Calculated properties

## glassy Y2Si2O7, one He atom, min.-energy site, 1 cell, d(center–nearest atom) = 2.54 Å in pristine glass, min. contact d(He···Y) = 2.54 Å
r2SCAN+rVV10 results
remark: not checked against measurements; a learned potential made the glass
gas insertion energy E_ins (w.r.t. the free gas, negative for binding): 0.04 eV
zero-point energy (ZPE) contribution to the energy of solution: 0.04 eV

## V_O–H pair near the orthorhombic Hf0.5Zr0.5O2(100)/amorphous SiO2 heterointerface, offset 1.8 Å from interface no. 2 toward the interior of the orthorhombic Hf0.5Zr0.5O2
HSE06 results
remark: one site in one model; shallow levels aren't counted; the passivant doesn't stay bonded at the defect; its depth differs with its charge
stable charge q for E_F at the VBM of orthorhombic Hf0.5Zr0.5O2: 3 e
thermodynamically stable charge state at E_F = E_CBM of orthorhombic Hf0.5Zr0.5O2: -1 e

## solid Zn(C12H28NP2Te2)2 (C12H28NP2Te2 has SMILES CC(C)P(=[Te])(N=P([Te-])(C(C)C)C(C)C)C(C)C), molecular solid, space group: P21/c, formula units per primitive cell: 4
rev-vdW-DF2 results
D_calc: 1.921 g cm⁻³
unique-axis cell parameter: 15.698 Å

## breakup of surface-bound HCOOH into adsorbed HCO and OH fragments on the (111) face of iridium already carrying 3.9 CO per square nanometer, cell cross-section 1.03 nm^2
harmonic transition-state theory on optB88-vdW//rev-vdW-DF2 results
remark: the same calculation in rev-vdW-DF2 missed its lab check on clean surfaces' barriers
log10(k_1/s⁻¹), forward step, T = 200 °C: 7.1
log10(k_1/s⁻¹), forward step, T = 300 °C: 7.9
log10(k_1/s⁻¹), forward step, T = 400 °C: 8.6
common logarithm of the rate constant of the back reaction in s⁻¹ per site, at 300 °C and unit coverages: 10.9

## interstitial O atom in the vicinity of the a-HfO2/a-InGa3Zn2O8 interface, within amorphous HfO2, 0.7 Å off interface 1, attached to 1 O in charge state q = +2, to 2 Hf and 2 Zn in charge state q = -2
HSE06 results
remark: one site in one model; its depth differs with its charge
net spin magnetic moment in charge state +1: 1 Bohr magnetons
nearest-neighbour distance of the O atom (O–O), q = +1: 1.314 Å
intrinsic atomic orbital charge, O atom, q = +1: -0.21 e
Hirshfeld spin population of the most spin-polarized atom, O, charge state +1: 0.58 Bohr magnetons

## CHOH/Rh(111) with 1.9 acac nm⁻² preadsorbed, 1.57 nm² cell, acac: acetylacetonate
RPBE//rev-vdW-DF2 results
remark: the same calculation in rev-vdW-DF2 missed its lab check on clean surfaces; the clean surface's cell may differ in width
ΔΔE_ads vs. clean surface (positive = weaker binding): 0.14 eV

## trigonal yttrium oxyfluoride, Be substitutional on Y, best-case growth conditions for incorporation, μ_Be = -4.85 eV and μ_Y = -8.27 eV with the elemental standard states as zero
r2SCAN with HSE06 band edges results
remark: not checked against measurements
E_f(q = +3, E_F = E_VBM): 0.39 eV
E_f(q = +2, E_F = E_VBM): 1.49 eV
E_f(q = +1, E_F = E_VBM): 2.36 eV
E_f(q = 0, E_F = E_VBM): 3.95 eV
E_f(q = -1, E_F = E_VBM): 5.25 eV
formation energy for E_F in the middle of the band gap: 1.93 eV

## elementary step *NiF2 → *NiF + *F on the Ni/Si-terminated (010) facet of NiSi in the cell setting with b < a < c
r2SCAN+rVV10//rev-vdW-DF2 results
remark: this method puts whole depositions too far uphill
Δ_rE for separately adsorbed species: -1.71 eV

## gas-phase abstraction reaction Al(CH3CH(CH3)O)(CH3)2 + O → Al(CH3C(CH3)O)(CH3)2 + OH
transition-state theory with Eckart tunneling on PBE0-D3(BJ)//ωB97X-D3(BJ) results
remark: in ωB97M-V at 300 °C it's limited by collisions, so only an upper bound; overstated, as the saddle lies below the reactants; the pair may be trapped as a complex
log10(k_∞/cm³ molecule⁻¹ s⁻¹) at 100 °C: -9.2
log10(k_∞/cm³ molecule⁻¹ s⁻¹) at 200 °C: -9.2
log10(k_∞/cm³ molecule⁻¹ s⁻¹) at 300 °C: -9.1
log10(k_∞/cm³ molecule⁻¹ s⁻¹) at 400 °C: -9.1

## the gas-phase dissociative electron attachment e⁻ + MoCl5(thf) → MoCl5⁻ + THF, thf: tetrahydrofuran
B2GP-PLYP-D3(BJ)//ωB97X-D3(BJ) results
remark: not checked against measurements
thermochemical threshold at 0 K: -3.01 eV

## rock-salt magnesium oxide, Ag substitutional on Mg, charge +2, spin 1/2, about D4h symmetry, nucleus: Mg with 6 O at 2.05 to 2.17 Å, 3.03 Å from the atom with the most spin, mean of 8 alike
DD-PBE0 on HSE06 geometries results
remark: the isotropic part lacks core polarization
²⁵Mg isotropic hyperfine coupling constant: 0.77 MHz
anisotropic ²⁵Mg hyperfine coupling constant b (A∥ = a + 2b): -0.09 MHz

## heavily doped ZnTe (F-43m) with 3.12% substitution of Zn by Na ([Na] = 5.6×10²⁰ cm⁻³), without spin-orbit coupling, r2SCAN+rVV10 cell size and shape kept as before doping, periodically spaced neutral dopants
LAK on r2SCAN geometries results
remark: not checked against measurements
valence band maximum minus Fermi energy for the pristine crystal with an equal number of holes in the rigid-band picture: 0.161 eV
density of states at the Fermi energy for a rigid-band model of the pristine host with equal hole density: 5.2e+21 per eV per cm³

## 2H-MoSe2 (P63/mmc), I on Se's site, with the pure elements as reservoirs
HSE06 results
remark: not converged with the cell's size; not checked against measurements
E_f(q = 0, E_F = E_VBM): 2.05 eV

## zinc-blende GaAs (F-43m), Be on Ga's site next to a vacancy of As, net spin 1 μB at charge +1 and 0 μB at charge 0, in a metastable form at charge +1 and 0
r2SCAN results
remark: one charge is never the lowest (negative U); one charge would lose its carrier to a band; such values missed their lab check
E(q = 0, R_eq of q = +1) − E(q = 0, R_eq of q = 0): 0.69 eV

## monoclinic (P21/c) HfO2 with C on 3.12% of the anion sites and compensating vacancies on 3.12% of the O sites, stress-free, Hf32C2O60 cell
HSE06 on r2SCAN+rVV10 geometries results
remark: not checked against measurements
theoretical E_g (counting any defect levels): 3.60 eV

## titanium nitride (Fm-3m), (112) slab, unreconstructed, vicinal to (111) with Ti termination, second-lowest PBEsol edge termination at midpoint chemical potentials, Ti the least coordinated atom (3 neighbours), edge N-rich by 0.33 atoms per period relative to crystal and terraces
RPBE on rescaled PBEsol geometries results
remark: not checked against measurements
surface formation energy (chemical potentials midway between the pure elements' limits): 2.65 J/m^2

## manganese occupying ruthenium sites at a Σ7 (321)/[-111] symmetrical tilt boundary in RuAl with the CsCl structure, GB solute coverage = 3.0 atoms nm⁻²
LDA + Landauer transport results
remark: the same calculation in r2SCAN missed its lab check on pure metals' clean boundaries; what a magnetic solute adds depends strongly on the functional; may not be converged
segregation-induced change in GB specific resistance: 0.23 fΩ m²
area-specific resistance: 1.29 fΩ m²
mean reflection coefficient for electrons: 63.9 %
Landauer conductance per unit area: 0.4940 ×10¹⁵ S/m²

## InP (F-43m) with Tl on 6.25% of the In sites (1.2×10²¹ cm⁻³), periodic array of neutral dopants, at the undoped r2SCAN+rVV10 lattice, no spin-orbit coupling
HSE06 on r2SCAN geometries results
remark: not checked against measurements
ratio of free-carrier concentration in the host bands to dopant concentration: 0.00
theoretical undoped host band gap: 1.389 eV
theoretical HOMO–LUMO gap of the doped supercell over the sampled k-points: 1.279 eV

## 4H-silicon carbide, B–Mg complex (B_Si–Mg_Si), 4H polytype, charge -2, spin 1/2, on the quasi-cubic site of Si and the quasi-cubic site of Si, about C1 symmetry, nucleus: B with 4 C at 1.67 to 1.78 Å, part of the defect, 1.67 Å from the atom with the most spin
HSE06 results
remark: in a test radical the isotropic part was over 25% off the all-electron value
smallest-magnitude principal value of the ¹¹B hyperfine tensor: -18.3 MHz
intermediate-magnitude principal value of the ¹¹B hyperfine tensor: -21.2 MHz
largest-magnitude principal value of A(¹¹B): -23.4 MHz
core-polarization correction to the ¹¹B Fermi-contact hyperfine coupling: 1.17 MHz

## the reaction Pt(CH3)2(CO)2(g) + 3 O3(g) → Pt(s) + 5/2 CO2(g) + 3 O2(g) + 3/2 CH4(g)
ωB97M(2) with measured sublimation enthalpies results
remark: the same calculation in ωB97M-V missed its lab check
reaction enthalpy ΔH at T = 298 K: -14.29 eV

## α-cristobalite SiO2 cut along the (101) plane and hydroxylated to 4.9 Q³ Si–OH groups per nm², etch step (*NH)Si(CH3)3 + HCl(g) → *NH2 + SiCl(CH3)3(g) (HCl breaking the last Si-N back bond), supercell cross-section 1.63 nm²
r2SCAN+rVV10 results
remark: the saddle covers only a later part of the step
Si-Cl distance at the transition state (a bond that the reaction forms): 2.36 Å
N-H distance at the transition state (a bond that the reaction forms): 1.02 Å
scissile Cl–H bond length in the transition structure: 2.50 Å
scissile Si–N bond length in the transition structure: 2.33 Å

## H-passivated Ge(110) (one H per top Ge atom) in which 6.6 H/nm² have been swapped for Br, 1.36 nm^2 surface supercell
HSE06//r2SCAN+rVV10 results
remark: r2SCAN+rVV10 missed its lab check on level shifts
vacuum-level shift ΔE_vac from the unmodified surface, with the slab-interior potential as reference: 1.36 eV

## trimolybdenum silicide (Pm-3n), argon trapped by the molybdenum vacancy, Ar adjacent to 10 Mo and 4 Si
r2SCAN results
remark: not checked against measurements; the small cell strains the interstitial, raising its energy
binding energy of interstitial argon to the vacancy excluding ZPE (positive for attraction): 6.99 eV
ZPE-corrected binding energy of interstitial argon to the vacancy (positive for attraction): 7.01 eV

## CoCl2 adsorbed on Al/Co-terminated CoAl(110) precovered with 6.6 Cl per nm², 0.91 nm² cell
rev-vdW-DF2 results
remark: this method missed its lab check on clean surfaces
adsorption energy E_ads (negative = bound): -2.02 eV